First-principles data

NaAg3O2 (space group Ibam), (010) surface, ending in half a plane of Ag over O, from the bulk band edges; DFT (r2SCAN); ionization potential (IP): 5.18 eV
(1 1 1) Ba2Cd2Sb3 surface (space group C2/m, No. 12), top layer Ba, then Cd, from the bulk band edges; r2SCAN+rVV10; electron affinity χ: 2.81 eV